Simulation summary

Q: What does r2SCAN+U give for CsCr(CO3)2 in R-3?
A: The formation energy is -1.91 eV per atom.

Q: What does DFT (r2SCAN) give for LaAuSi2 in Cmcm?
A: The formation energy is -0.69 eV per atom.

Task: estimate the DFT (r2SCAN) result for La4Ir2Pt in I-42d.
Answer: formation energy -0.91 eV per atom

Task: estimate the r2SCAN+U result for Zn2NiIrO6 in P2_1/c.
Answer: formation energy -1.21 eV per atom

Q: What does r2SCAN+rVV10 give for Sr2CdBr6 in P-3?
A: The formation energy is -1.93 eV per atom.

Task: estimate the DFT (r2SCAN) result for RbCrSe2 in R3m.
Answer: formation energy -1.09 eV per atom

Task: estimate the r2SCAN+rVV10 result for Fr2HgPo2 in C2/m.
Answer: formation energy -0.71 eV per atom

Q: What does DFT (r2SCAN) give for La3PdPt2Pb3 in P-62m?
A: The formation energy is -0.98 eV per atom.

Q: What does r2SCAN+rVV10 give for Y3Sb2As in I4/mmm?
A: The formation energy is -1.51 eV per atom.

Q: What does DFT (r2SCAN) give for Sc3Co2Si2 in Pbcm?
A: The formation energy is -0.66 eV per atom.

Q: What does r2SCAN+rVV10 give for Li2Tl2NpTe4 in C2/m?
A: The formation energy is -0.87 eV per atom.

Q: What does r2SCAN+rVV10 give for Ba3CaPt2 in C2/m?
A: The formation energy is -0.65 eV per atom.

Task: estimate the DFT (r2SCAN) result for Rh8SbTe2 in Immm.
Answer: formation energy -0.15 eV per atom

Q: What does DFT (r2SCAN) give for Pd8AuBi2 in C2/m?
A: The formation energy is -0.18 eV per atom.

Task: estimate the DFT (r2SCAN) result for Nd3WO6(BO3) in P6_3.
Answer: formation energy -3.27 eV per atom

Task: estimate the r2SCAN+rVV10 result for AgBi in P6_3/mmc.
Answer: formation energy 0.12 eV per atom